[DFT (r2SCAN)] rhombohedral ordered Na0.5Li0.5TaO2 in R3m, No. 160, temperature: 300: lattice thermal conductivity in its best direction at 300 K by the Boltzmann equation in r2SCAN = 33.22 W/(m K), lattice thermal conductivity in its worst direction at 300 K by the Boltzmann equation in r2SCAN = 6.15 W/(m K), ratio of the best direction's lattice thermal conductivity to the worst's at 300 K by the Boltzmann equation in r2SCAN = 5.40, mean lattice thermal conductivity with one isotope of each element at 300 K by the Boltzmann equation in r2SCAN = 24.26 W/(m K), mean width of the phonons, as a share of their frequency, at 300 K by the Boltzmann equation in r2SCAN = 1.7 %, share of the lattice thermal conductivity that is tunnelling between modes at 300 K by the Boltzmann equation in r2SCAN = 1 %
[r²SCAN+rVV10] tetragonal K1 Se1 Te1 in I-42d, No. 122, temperature: 300: lattice thermal conductivity in its best direction at 300 K by the Boltzmann equation in r2SCAN = 0.37 W/(m K), mean lattice thermal conductivity with one isotope of each element at 300 K by the Boltzmann equation in r2SCAN = 0.34 W/(m K), share of the heat-carrying phonons' scattering that is by four-phonon collisions at 300 K by the Boltzmann equation in r2SCAN = 18 %, free path beyond which half of the heat is carried at 300 K by the Boltzmann equation in r2SCAN = 10.1 nm
[DFT (r2SCAN)] orthorhombic Ag2 As1 Cu1 S4 in Pmn21, No. 31, temperature: 300: lattice thermal conductivity in its best direction at 300 K by the Boltzmann equation in r2SCAN = 0.75 W/(m K), lattice thermal conductivity in its worst direction at 300 K by the Boltzmann equation in r2SCAN = 0.49 W/(m K), ratio of the best direction's lattice thermal conductivity to the worst's at 300 K by the Boltzmann equation in r2SCAN = 1.51, mean lattice thermal conductivity with one isotope of each element at 300 K by the Boltzmann equation in r2SCAN = 0.64 W/(m K), mean width of the phonons, as a share of their frequency, at 300 K by the Boltzmann equation in r2SCAN = 6.6 %, share of the lattice thermal conductivity that is tunnelling between modes at 300 K by the Boltzmann equation in r2SCAN = 23 %
[DFT (r2SCAN)] trigonal Li1 Lu1 N2 Zn1 in P3m1, No. 156, temperature: 300: lattice thermal conductivity in its best direction at 300 K by the Boltzmann equation in r2SCAN = 10.53 W/(m K), mean lattice thermal conductivity with one isotope of each element at 300 K by the Boltzmann equation in r2SCAN = 9.85 W/(m K), share of the heat-carrying phonons' scattering that is by four-phonon collisions at 300 K by the Boltzmann equation in r2SCAN = 6 %, free path beyond which half of the heat is carried at 300 K by the Boltzmann equation in r2SCAN = 54.7 nm
[DFT (r2SCAN)] hexagonal Mg2 O8 Pt3 in P63mc, No. 186, temperature: 300: lattice thermal conductivity in its best direction at 300 K by the Boltzmann equation in r2SCAN = 22.56 W/(m K), mean lattice thermal conductivity with one isotope of each element at 300 K by the Boltzmann equation in r2SCAN = 18.00 W/(m K), share of the heat-carrying phonons' scattering that is by four-phonon collisions at 300 K by the Boltzmann equation in r2SCAN = 3 %, free path beyond which half of the heat is carried at 300 K by the Boltzmann equation in r2SCAN = 94.5 nm
[DFT (r2SCAN)] triclinic BiTaO4, temperature: 300: lattice thermal conductivity in its best direction at 300 K by the Boltzmann equation in r2SCAN = 2.50 W/(m K), mean lattice thermal conductivity with one isotope of each element at 300 K by the Boltzmann equation in r2SCAN = 2.13 W/(m K), share of the heat-carrying phonons' scattering that is by four-phonon collisions at 300 K by the Boltzmann equation in r2SCAN = 11 %, free path beyond which half of the heat is carried at 300 K by the Boltzmann equation in r2SCAN = 10.2 nm
[DFT (r2SCAN)] monoclinic As2 O7 Ti1 in C2/c, No. 15: lattice thermal conductivity in its best direction at 300 K by the Boltzmann equation in r2SCAN = 8.16 W/(m K), free path beyond which half of the heat is carried at 300 K by the Boltzmann equation in r2SCAN = 40.2 nm, mean lattice thermal conductivity with one isotope of each element at 300 K by the Boltzmann equation in r2SCAN = 6.60 W/(m K), share of the heat-carrying phonons' scattering that is by four-phonon collisions at 300 K by the Boltzmann equation in r2SCAN = 11 %
[DFT (r2SCAN)] RaPdO2 in Cmcm, temperature: 300: lattice thermal conductivity in its best direction at 300 K by the Boltzmann equation in r2SCAN = 10.77 W/(m K), lattice thermal conductivity in r2SCAN at 300 K in the worst direction = 3.73 W/(m K), ratio of the lattice thermal conductivity in r2SCAN at 300 K in the best direction to that in the worst = 2.9, mean lattice thermal conductivity with one isotope of each element at 300 K by the Boltzmann equation in r2SCAN = 6.51 W/(m K), mean width of the phonons, as a share of their frequency, in r2SCAN at 300 K = 2.4 %, share of the lattice thermal conductivity that is tunnelling between modes at 300 K by the Boltzmann equation in r2SCAN = 2 %
[DFT (r2SCAN)] trigonal N1 O1 Sc1 Zn1 in P3m1, No. 156, temperature: 300: lattice thermal conductivity in its best direction at 300 K by the Boltzmann equation in r2SCAN = 16.50 W/(m K), mean lattice thermal conductivity with one isotope of each element at 300 K by the Boltzmann equation in r2SCAN = 15.99 W/(m K), share of the heat-carrying phonons' scattering that is by four-phonon collisions at 300 K by the Boltzmann equation in r2SCAN = 5 %, free path beyond which half of the heat is carried at 300 K by the Boltzmann equation in r2SCAN = 62.9 nm
[DFT (r2SCAN)] rhombohedral Cu1 O4 Rh1 Zn2 in R-3m, No. 166, temperature: 300: lattice thermal conductivity in its best direction at 300 K by the Boltzmann equation in r2SCAN = 34.18 W/(m K), mean lattice thermal conductivity with one isotope of each element at 300 K by the Boltzmann equation in r2SCAN = 30.44 W/(m K), share of the heat-carrying phonons' scattering that is by four-phonon collisions at 300 K by the Boltzmann equation in r2SCAN = 10 %, free path beyond which half of the heat is carried at 300 K by the Boltzmann equation in r2SCAN = 70.7 nm, rise in the lattice thermal conductivity in r2SCAN at 300 K with one isotope of each element = 4.3 %
[DFT (r2SCAN)] KLa2PaO6 in P63/mmc, temperature: 300: lattice thermal conductivity in its best direction at 300 K by the Boltzmann equation in r2SCAN = 5.33 W/(m K), lattice thermal conductivity in r2SCAN at 300 K in the worst direction = 1.59 W/(m K), ratio of the lattice thermal conductivity in r2SCAN at 300 K in the best direction to that in the worst = 3.4, mean lattice thermal conductivity with one isotope of each element at 300 K by the Boltzmann equation in r2SCAN = 4.10 W/(m K), mean width of the phonons, as a share of their frequency, in r2SCAN at 300 K = 2.7 %, share of the lattice thermal conductivity that is tunnelling between modes at 300 K by the Boltzmann equation in r2SCAN = 10 %
[DFT (r2SCAN)] rhombohedral F2 In1 Na3 O2 in R-3m, No. 166, temperature: 300: lattice thermal conductivity in its best direction at 300 K by the Boltzmann equation in r2SCAN = 10.91 W/(m K), lattice thermal conductivity in r2SCAN at 300 K in the worst direction = 3.26 W/(m K), ratio of the lattice thermal conductivity in r2SCAN at 300 K in the best direction to that in the worst = 3.3, mean lattice thermal conductivity with one isotope of each element at 300 K by the Boltzmann equation in r2SCAN = 8.36 W/(m K), mean width of the phonons, as a share of their frequency, at 300 K by the Boltzmann equation in r2SCAN = 2.3 %, free path beyond which half of the heat is carried at 300 K by the Boltzmann equation in r2SCAN = 13.7 nm
[DFT (r2SCAN)] BaGe2P2 in P42mc: lattice thermal conductivity in its best direction at 300 K by the Boltzmann equation in r2SCAN = 2.21 W/(m K), free path beyond which half of the heat is carried at 300 K by the Boltzmann equation in r2SCAN = 67.2 nm, mean lattice thermal conductivity with one isotope of each element at 300 K by the Boltzmann equation in r2SCAN = 2.23 W/(m K), share of the heat-carrying phonons' scattering that is by four-phonon collisions at 300 K by the Boltzmann equation in r2SCAN = 9 %
[DFT (r2SCAN)] orthorhombic Ga1 K1 O4 Sn1 in Pmmn, No. 59, temperature: 300: lattice thermal conductivity in its best direction at 300 K by the Boltzmann equation in r2SCAN = 6.26 W/(m K), mean lattice thermal conductivity with one isotope of each element at 300 K by the Boltzmann equation in r2SCAN = 4.74 W/(m K), share of the heat-carrying phonons' scattering that is by four-phonon collisions at 300 K by the Boltzmann equation in r2SCAN = 7 %, free path beyond which half of the heat is carried at 300 K by the Boltzmann equation in r2SCAN = 19.9 nm
[DFT (r2SCAN)] trigonal Al2 O6 U1 in P-31m, No. 162, temperature: 300: lattice thermal conductivity in its best direction at 300 K by the Boltzmann equation in r2SCAN = 22.16 W/(m K), lattice thermal conductivity in its worst direction at 300 K by the Boltzmann equation in r2SCAN = 21.78 W/(m K), ratio of the best direction's lattice thermal conductivity to the worst's at 300 K by the Boltzmann equation in r2SCAN = 1.02, mean lattice thermal conductivity with one isotope of each element at 300 K by the Boltzmann equation in r2SCAN = 21.93 W/(m K), mean width of the phonons, as a share of their frequency, at 300 K by the Boltzmann equation in r2SCAN = 1.0 %, share of the lattice thermal conductivity that is tunnelling between modes at 300 K by the Boltzmann equation in r2SCAN = 2 %
[DFT (r2SCAN)] double perovskite Ba2ScNbO6: lattice thermal conductivity in its best direction at 300 K by the Boltzmann equation in r2SCAN = 6.96 W/(m K), free path beyond which half of the heat is carried at 300 K by the Boltzmann equation in r2SCAN = 14.3 nm, mean lattice thermal conductivity with one isotope of each element at 300 K by the Boltzmann equation in r2SCAN = 6.97 W/(m K), share of the heat-carrying phonons' scattering that is by four-phonon collisions at 300 K by the Boltzmann equation in r2SCAN = 8 %
[DFT (r2SCAN)] tetragonal Ag1 As1 O1 Th1 in P4/nmm, No. 129, temperature: 300: lattice thermal conductivity in its best direction at 300 K by the Boltzmann equation in r2SCAN = 4.84 W/(m K), lattice thermal conductivity in its worst direction at 300 K by the Boltzmann equation in r2SCAN = 1.86 W/(m K), ratio of the best direction's lattice thermal conductivity to the worst's at 300 K by the Boltzmann equation in r2SCAN = 2.60, mean lattice thermal conductivity with one isotope of each element at 300 K by the Boltzmann equation in r2SCAN = 3.85 W/(m K), mean width of the phonons, as a share of their frequency, in r2SCAN at 300 K = 2.6 %, share of the lattice thermal conductivity that is tunnelling between modes at 300 K by the Boltzmann equation in r2SCAN = 5 %
[DFT (r2SCAN)] NaNdS2 in R-3m: lattice thermal conductivity in its best direction at 300 K by the Boltzmann equation in r2SCAN = 4.15 W/(m K), free path beyond which half of the heat is carried at 300 K by the Boltzmann equation in r2SCAN = 19.3 nm, mean lattice thermal conductivity with one isotope of each element at 300 K by the Boltzmann equation in r2SCAN = 3.41 W/(m K), share of the heat-carrying phonons' scattering that is by four-phonon collisions at 300 K by the Boltzmann equation in r2SCAN = 11 %
[r²SCAN+rVV10] hexagonal Ac1 Br6 La1 in P-6, No. 174, temperature: 300: lattice thermal conductivity in its best direction at 300 K by the Boltzmann equation in r2SCAN = 2.10 W/(m K), lattice thermal conductivity in its worst direction at 300 K by the Boltzmann equation in r2SCAN = 1.17 W/(m K), ratio of the best direction's lattice thermal conductivity to the worst's at 300 K by the Boltzmann equation in r2SCAN = 1.80, mean lattice thermal conductivity with one isotope of each element at 300 K by the Boltzmann equation in r2SCAN = 1.48 W/(m K), mean width of the phonons, as a share of their frequency, at 300 K by the Boltzmann equation in r2SCAN = 2.1 %, share of the lattice thermal conductivity that is tunnelling between modes at 300 K by the Boltzmann equation in r2SCAN = 10 %
[DFT (r2SCAN)] tetragonal Be2 F4 P2 Sr3 in I4/mmm, No. 139, temperature: 300: lattice thermal conductivity in its best direction at 300 K by the Boltzmann equation in r2SCAN = 9.22 W/(m K), lattice thermal conductivity in its worst direction at 300 K by the Boltzmann equation in r2SCAN = 3.34 W/(m K), ratio of the best direction's lattice thermal conductivity to the worst's at 300 K by the Boltzmann equation in r2SCAN = 2.76, mean lattice thermal conductivity with one isotope of each element at 300 K by the Boltzmann equation in r2SCAN = 7.28 W/(m K), mean width of the phonons, as a share of their frequency, at 300 K by the Boltzmann equation in r2SCAN = 1.5 %, free path beyond which half of the heat is carried at 300 K by the Boltzmann equation in r2SCAN = 13.3 nm
[DFT (r2SCAN)] Zn2GaTaN4 in I-4, temperature: 300: lattice thermal conductivity in its best direction at 300 K by the Boltzmann equation in r2SCAN = 47.92 W/(m K), mean lattice thermal conductivity with one isotope of each element at 300 K by the Boltzmann equation in r2SCAN = 50.04 W/(m K), share of the heat-carrying phonons' scattering that is by four-phonon collisions at 300 K by the Boltzmann equation in r2SCAN = 5 %, free path beyond which half of the heat is carried at 300 K by the Boltzmann equation in r2SCAN = 224.3 nm
[DFT (r2SCAN)] orthorhombic Ag1 Br1 In2 S3 in Imm2, No. 44, temperature: 300: lattice thermal conductivity in its best direction at 300 K by the Boltzmann equation in r2SCAN = 1.06 W/(m K), lattice thermal conductivity in its worst direction at 300 K by the Boltzmann equation in r2SCAN = 0.89 W/(m K), ratio of the best direction's lattice thermal conductivity to the worst's at 300 K by the Boltzmann equation in r2SCAN = 1.19, mean lattice thermal conductivity with one isotope of each element at 300 K by the Boltzmann equation in r2SCAN = 0.97 W/(m K), mean width of the phonons, as a share of their frequency, in r2SCAN at 300 K = 5.2 %, share of the lattice thermal conductivity that is tunnelling between modes in r2SCAN at 300 K = 22 %
[DFT (r2SCAN)] tetragonal B1 O4 Ta1 in I41/amd, No. 141, temperature: 300: lattice thermal conductivity in its best direction at 300 K by the Boltzmann equation in r2SCAN = 52.06 W/(m K), mean lattice thermal conductivity with one isotope of each element at 300 K by the Boltzmann equation in r2SCAN = 46.25 W/(m K), share of the heat-carrying phonons' scattering that is by four-phonon collisions at 300 K by the Boltzmann equation in r2SCAN = 2 %, free path beyond which half of the heat is carried at 300 K by the Boltzmann equation in r2SCAN = 186.4 nm
[DFT (r2SCAN)] orthorhombic K2 O3 Ti1 in Cmcm, No. 63, temperature: 300: lattice thermal conductivity in its best direction at 300 K by the Boltzmann equation in r2SCAN = 4.58 W/(m K), lattice thermal conductivity in r2SCAN at 300 K in the worst direction = 1.24 W/(m K), ratio of the lattice thermal conductivity in r2SCAN at 300 K in the best direction to that in the worst = 3.7, mean lattice thermal conductivity with one isotope of each element at 300 K by the Boltzmann equation in r2SCAN = 2.45 W/(m K), mean width of the phonons, as a share of their frequency, at 300 K by the Boltzmann equation in r2SCAN = 6.4 %, free path beyond which half of the heat is carried at 300 K by the Boltzmann equation in r2SCAN = 3.0 nm